Crystal, Case, Functional, Remark, Core-level Hf 4f7/2 binding-energy shift (relative to Hf bonded to O and 11 C in gaseous Hf(MeCp)2Me(OMe)) [eV]
hydroxylated (-111) surface of monoclinic HfO2 with 2.3 terminal and 2.3 bridging OH groups per nm², "Hf atom (in C12H14Hf; bonded to 10 C, and to 2 O of the surface) of the adsorbed product of the step O-H* + O-Hf(MeCp)2(OMe)* → (O)2Hf(MeCp)2* + MeOH (earlier: Hf(MeCp)2Me(OMe) binds at O-H and loses Me as CH4), adsorption density 0.76 nm⁻²", HSE06 ΔSCF on r²SCAN+rVV10 geometries, not checked against measurements; the product may have lower forms; less sure for a transition metal in a compound, 0.52